Formula, Symmetry, Functional, Remark, Result
BaSbTe3, No. 19, DFT-HSE06, -, computed Eg^dir 1.16 eV; computed band gap including spin-orbit coupling 0.81 eV; mass per unit volume 5.80 g/cm³; signed distance to the hull of all other phases (positive above) -10 meV/atom
Ta4GeC2, No. 63, "Ziman's formula (on r2SCAN's electron-phonon coupling, with PBEsol's spin-orbit correction)", -, (1/ρ)(dρ/dT) of the phonon-limited resistivity at 300 K in r2SCAN with any SOC correction 0.381 % per K
LiCo6Ge6, No. 191, "r2SCAN+DMFT at 600 K with a fixed double counting, paramagnetic, with an assumed rate for phonons", with mostly assumed scattering, ρ_DMFT(600 K) 40 μΩ·cm; Seebeck coefficient S at T = 600 K from dynamical mean-field theory -38.8 μV/K
Zn2AsI, No. 122, strained cells' stresses (r2SCAN), -, longitudinal elastic stiffness given to AMSET 64 GPa